Calculated properties

Formula; Space group; Case; Theory; Remark; Result
ZrMoN2 (zirconium molybdenum nitride); P6_3/mmc; temperature: 300; DFT-r2SCAN; "without scattering by electrons; metallic, and in good metals electrons carry most of the heat; the lattice part leaves out scattering by electrons, so may be too high"; "largest eigenvalue of κ_lat (r2SCAN, phonon BTE, T = 300 K) 30.12 W/(m K); isotopically pure average lattice thermal conductivity at 300 K (r2SCAN, BTE) 29.07 W/(m K); κ_L along a at 300 K (BTE, r2SCAN) 30.12 W/(m K); phonon thermal conductivity along b at 300 K from r²SCAN Boltzmann transport calculations 30.12 W/(m K); lattice thermal conductivity along the c axis at 300 K (BTE, r2SCAN) 11.39 W/(m K)"
kesterite Ag2ZnSnS4; -; -; DFT-r2SCAN; -; largest eigenvalue of κ_lat (r2SCAN, phonon BTE, T = 300 K) 0.89 W/(m K)
Pt2In2O7; Fd-3m; -; DFT-r2SCAN; -; "largest eigenvalue of κ_lat (r2SCAN, phonon BTE, T = 300 K) 15.87 W/(m K); lattice thermal conductivity enhancement on isotopic purification at 300 K (r2SCAN) 0.19 %"
CsLaTe2 (cesium lanthanum telluride); R-3m; -; r²SCAN+rVV10; -; largest eigenvalue of κ_lat (r2SCAN, phonon BTE, T = 300 K) 2.08 W/(m K)
Cu2SiTe2S; Cmc2_1; -; DFT-r2SCAN; -; largest eigenvalue of κ_lat (r2SCAN, phonon BTE, T = 300 K) 4.57 W/(m K)
Sr3CeS7; Imm2; -; r²SCAN+rVV10; -; largest eigenvalue of κ_lat (r2SCAN, phonon BTE, T = 300 K) 3.15 W/(m K)
Mg2GeO4; C2/m; -; DFT-r2SCAN; -; largest eigenvalue of κ_lat (r2SCAN, phonon BTE, T = 300 K) 15.23 W/(m K)
stannite Cu2CdSiTe4; I-42m; -; DFT-r2SCAN; -; "largest eigenvalue of κ_lat (r2SCAN, phonon BTE, T = 300 K) 5.29 W/(m K); isotopically pure average lattice thermal conductivity at 300 K (r2SCAN, BTE) 4.98 W/(m K); Γ_4ph/Γ_total of heat-carrying phonons at 300 K (r2SCAN, BTE) 16.9 %; Λ_50 at 300 K (phonon BTE, r2SCAN) 117.3 nm; κ_L along a at 300 K (BTE, r2SCAN) 5.29 W/(m K); phonon thermal conductivity along b at 300 K from r²SCAN Boltzmann transport calculations 5.29 W/(m K)"
Al4SiC4; Pnma; temperature: 300; DFT-r2SCAN; -; "largest eigenvalue of κ_lat (r2SCAN, phonon BTE, T = 300 K) 20.39 W/(m K); isotopically pure average lattice thermal conductivity at 300 K (r2SCAN, BTE) 18.69 W/(m K); Γ_4ph/Γ_total of heat-carrying phonons at 300 K (r2SCAN, BTE) 5.5 %; Λ_50 at 300 K (phonon BTE, r2SCAN) 62.5 nm; κ_L along a at 300 K (BTE, r2SCAN) 18.77 W/(m K); phonon thermal conductivity along b at 300 K from r²SCAN Boltzmann transport calculations 20.39 W/(m K)"
monoclinic AlNbO4; C2/m; -; DFT-r2SCAN; -; "largest eigenvalue of κ_lat (r2SCAN, phonon BTE, T = 300 K) 21.16 W/(m K); lattice thermal conductivity enhancement on isotopic purification at 300 K (r2SCAN) 0.06 %"
cubic BaSnO3; Pm-3m; -; DFT-r2SCAN; -; largest eigenvalue of κ_lat (r2SCAN, phonon BTE, T = 300 K) 8.47 W/(m K)
Ba3Sb2P; P-62m; -; DFT-r2SCAN; -; largest eigenvalue of κ_lat (r2SCAN, phonon BTE, T = 300 K) 2.01 W/(m K)
Sc2S3; R-3; -; r²SCAN+rVV10; -; largest eigenvalue of κ_lat (r2SCAN, phonon BTE, T = 300 K) 5.54 W/(m K)
NaLuCl4 (sodium lutetium chloride); Pbcn; -; DFT-r2SCAN; -; largest eigenvalue of κ_lat (r2SCAN, phonon BTE, T = 300 K) 0.83 W/(m K)
Sr2ZnN2 (strontium zinc nitride); I4/mmm; -; DFT-r2SCAN; -; largest eigenvalue of κ_lat (r2SCAN, phonon BTE, T = 300 K) 8.16 W/(m K)
La2ZrS5; Pnma; -; DFT-r2SCAN; -; largest eigenvalue of κ_lat (r2SCAN, phonon BTE, T = 300 K) 2.68 W/(m K)